Ag1 Al1 Ga3 (P63mc, hexagonal), neutral Ag vacancy, 40-atom cell by PBEsol (remark: doubtful) -> density of electronic states g(E) within roughly 0.4 eV on either side of the Fermi level 0.348 states/eV per atom
YPtAu2 (I-4m2), neutral Pt-on-Y antisite, 36-atom cell by HSE06 -> density of electronic states g(E) within roughly 0.4 eV on either side of the Fermi level 0.302 states/eV per atom
Au1 Mg2 Sn1 (P4/mmm, tetragonal), Ag on the Au site, 1 in 8 by r²SCAN+rVV10 -> density of electronic states g(E) within roughly 0.4 eV on either side of the Fermi level 0.309 states/eV per atom
Al4InGaN2As4 (Cm) by PBEsol -> density of electronic states g(E) within roughly 0.4 eV on either side of the Fermi level 0.150 states/eV per atom
Bi6 Ca1 Sr1 (P4/mmm, tetragonal), La on the Sr site, 1 in 4 by PBEsol (remark: doubtful) -> density of electronic states g(E) within roughly 0.4 eV on either side of the Fermi level 0.549 states/eV per atom
Cu4 Rh1 Ta1 (F-43m, cubic) by PBEsol -> density of electronic states g(E) within roughly 0.4 eV on either side of the Fermi level 0.420 states/eV per atom, modulus of rigidity (Hill average) 92.40 GPa, modulus of elasticity (Hill average) 243.2 GPa, C11 360.9 GPa, C12 150.4 GPa, C44 84.71 GPa
Cu1 Rh2 Si1 (Fm-3m, cubic), Zn on the Cu site, 1 in 8 by HSE12s -> density of electronic states g(E) within roughly 0.4 eV on either side of the Fermi level 0.224 states/eV per atom
Si5CGe4 (Cm), Mn substituting for Si (site 4 of 5), 1 in 20 by PBEsol -> density of electronic states g(E) within roughly 0.4 eV on either side of the Fermi level 0.158 states/eV per atom, spin polarization near the Fermi level -11.18 %, net spin magnetic moment per cell 2.951 Bohr magnetons, maximum atom-resolved spin moment 2.504 Bohr magnetons
Li1 O9 Ru2 Sr3 (P-3, trigonal), W on the Sr site (site 1 of 2), 1 in 9 by vdW-DF2 -> density of electronic states g(E) within roughly 0.4 eV on either side of the Fermi level 0.521 states/eV per atom
Y2RuNiGa4 (Amm2) by HSE06 -> density of electronic states g(E) within roughly 0.4 eV on either side of the Fermi level 0.464 states/eV per atom
Si1 Ta1 V1 (Pnma, orthorhombic) by r²SCAN+SOC -> density of electronic states g(E) within roughly 0.4 eV on either side of the Fermi level 0.393 states/eV per atom
Al1 Au2 Ba1 Ga1 (I-4m2, tetragonal) by r2SCAN -> density of electronic states g(E) within roughly 0.4 eV on either side of the Fermi level 0.484 states/eV per atom
La2 Pt2 Sn1 (P2/m, monoclinic) by r2SCAN -> density of electronic states g(E) within roughly 0.4 eV on either side of the Fermi level 0.563 states/eV per atom
Ag1 Pd12 Sn3 (P4/mmm, tetragonal), neutral interstitial B, 32-atom cell by optB88-vdW (remark: doubtful) -> density of electronic states g(E) within roughly 0.4 eV on either side of the Fermi level 0.522 states/eV per atom
Pd9Cu2Bi (P4/mmm), neutral Pd vacancy (site 3 of 4), 24-atom cell by PBEsol -> density of electronic states g(E) within roughly 0.4 eV on either side of the Fermi level 0.852 states/eV per atom
Ba1 Ge2 Ir1 Pt1 (I-4m2, tetragonal), neutral Ba vacancy, 25-atom cell by r²SCAN+SOC -> density of electronic states g(E) within roughly 0.4 eV on either side of the Fermi level 0.304 states/eV per atom
ScPt6In (P4/mmm), Cd substituting for In, 1 in 4 by r2SCAN -> density of electronic states g(E) within roughly 0.4 eV on either side of the Fermi level 0.621 states/eV per atom
Pt2 Se4 Te2 V1 (C2/m, monoclinic), Bi on the Te site, 1 in 6 by r2SCAN -> density of electronic states g(E) within roughly 0.4 eV on either side of the Fermi level 0.364 states/eV per atom, spin polarization near the Fermi level 33.47 %, net spin magnetic moment per cell 4.585 Bohr magnetons, maximum atom-resolved spin moment 1.773 Bohr magnetons
Sc4CNSe2 (P2/m), neutral Sc vacancy (next to 2 C and 1 N), 32-atom cell by r2SCAN -> density of electronic states g(E) within roughly 0.4 eV on either side of the Fermi level 0.162 states/eV per atom
Nb3Mo13 (Amm2) by HSE06 -> density of electronic states g(E) within roughly 0.4 eV on either side of the Fermi level 0.417 states/eV per atom
famatinite Cu3SbS4 (I-42m), Bi substituting for Sb, 1 in 4 by HSE06 -> density of electronic states g(E) within roughly 0.4 eV on either side of the Fermi level 0.088 states/eV per atom
A15 Nb3Ge (Pm-3n, cubic), Li on the Ge site, 25% Li by TM (remark: doubtful: the average over energy may be far from the value at the Fermi level itself, and can even change the other way) -> density of electronic states g(E) within roughly 0.4 eV on either side of the Fermi level 1.164 states/eV per atom
Ta3W3Mo (Cm), neutral Mo vacancy, 28-atom cell by PBEsol -> density of electronic states g(E) within roughly 0.4 eV on either side of the Fermi level 0.736 states/eV per atom
RhPtGe (F-43m) by rev-vdW-DF2 -> density of electronic states g(E) within roughly 0.4 eV on either side of the Fermi level 0.357 states/eV per atom
W3Mo (C2/m), neutral W vacancy (site 3 of 3), 32-atom cell by LDA -> density of electronic states g(E) within roughly 0.4 eV on either side of the Fermi level 0.538 states/eV per atom
Al1 Co1 Ir1 Ta1 (P4mm, tetragonal), Hf on the Ta site, 1 in 8 by r²SCAN+SOC -> density of electronic states g(E) within roughly 0.4 eV on either side of the Fermi level 0.596 states/eV per atom
Bi1 In1 O2 (R-3m, rhombohedral), Cd on the In site, 1 in 7 by LDA -> density of electronic states g(E) within roughly 0.4 eV on either side of the Fermi level 0.136 states/eV per atom
Ba2 Ge2 Mg1 Zn1 (C2/m, monoclinic) by PBEsol -> density of electronic states g(E) within roughly 0.4 eV on either side of the Fermi level 0.344 states/eV per atom, mixing energy relative to BaZnGe and BaMgGe in the P63/mmc structure 15.43 meV atom⁻¹
Al2 Au3 Zr1 (P63/mmc, hexagonal), Pt on the Au site (11-fold site), 1 in 18 by r2SCAN -> density of electronic states g(E) within roughly 0.4 eV on either side of the Fermi level 0.396 states/eV per atom
Ge2 Ni3 Zr1 (P63/mmc, hexagonal), Hf on the Zr site, 1 in 6 by HSE06 -> density of electronic states g(E) within roughly 0.4 eV on either side of the Fermi level 0.444 states/eV per atom
Ag2 Au9 Sr3 (C2/m, monoclinic) by HSE06 -> density of electronic states g(E) within roughly 0.4 eV on either side of the Fermi level 0.236 states/eV per atom
NaBi2 (Fd-3m), K substituting for Na, 6.25% K by r2SCAN (remark: doubtful) -> density of electronic states g(E) within roughly 0.4 eV on either side of the Fermi level 0.279 states/eV per atom